* film of η′-Cu$_6$Sn$_5$(110) on orthorhombic Ru$_5$Si$_3$(010): r²SCAN+rVV10 work of separation 3.06 J/m², shortest distance across 2.41 Å, contact potential -0.244 eV
* film of cubic BP(110) on orthorhombic BaSiN$_2$(010): r²SCAN+rVV10 work of separation 0.697 J/m², shortest distance across 3.43 Å, interface dipole 2.99 eV
* chalcopyrite CdSiAs$_2$, (110) facet: r²SCAN+rVV10 surface energy 0.76 J/m²
* Fm-3m Ag(111) on P-62m NaO(10-10): r²SCAN+rVV10 (remark: this method failed a lab check: work of separation) work of separation 0.835 J/m²
* cubic Y$_2$O$_3$(110) covered by InSe(0001) [P6$_3$/mmc]: r²SCAN+rVV10 with HSE06 band edges valence offset (film less substrate) 0.734 eV, conduction offset (film less substrate) -3.82 eV
* AlPt on amorphous Al2O3: r²SCAN (remark: a learned potential made the glass) work function of the parted electrode 4.43 eV, unrelaxed work of separation 1.78 J/m²
* film of cubic CoAl(110) on orthorhombic Bi$_2$S$_3$(100): r²SCAN+rVV10 shortest distance across 2.24 Å, interface dipole 0.563 eV
* film of orthorhombic LaRh(010) on orthorhombic SrNbO$_3$(010): r²SCAN+rVV10 work of separation 2.85 J/m², shortest distance across 2.62 Å, contact potential 0.857 eV
* film of orthorhombic KAuO$_2$(011) on TiO$_2$(110) [P4$_2$/mnm]: r²SCAN+rVV10 work of separation 1.46 J/m², shortest distance across 2.16 Å, interface dipole -1.69 eV
* film of bcc Na(100) on AuCu3-type TmIn$_3$(100): r²SCAN+rVV10 work of separation 1.05 J/m², shortest distance across 3.22 Å, contact potential -1.61 eV
* film of chalcopyrite AgGaTe$_2$(110) on cubic SrO(100): r²SCAN+rVV10 work of separation 0.486 J/m², shortest distance across 1.84 Å, interface dipole 2.22 eV
* film of tetragonal GeO$_2$(100) on β-Mg$_2$V$_2$O$_7$(001): r²SCAN+rVV10 work of separation 1.00 J/m², shortest distance across 1.82 Å, interface dipole 1.34 eV